Calculated properties

* Si(100)-(2×1):NH2,H (1 NH2 + 1 H per dimer, all NH2 on one side of the row), reaction N-H* + MgCp2 → N-Mg(C5H5)* + CpH (first ligand exchange), 1.18 nm² cell: r2SCAN+rVV10 (remark: a ligand has slipped in that state) ΔZPE of adsorption prior to reaction 0.01 eV
* α-cristobalite SiO2(101) surface with 4.9 single silanols/nm², etch step (*O)3Ti(OH) + HF(g) → (*O)3TiF + H2O(g) (HF replacing OH; Ti in place of the reacting Si atom), 1.63 nm² cell: r2SCAN+rVV10 (remark: a lower adsorbed state, with the proton already passed, may exist) zero-point vibrational energy (ZPVE) correction to the pre-reaction adsorption energy 0.09 eV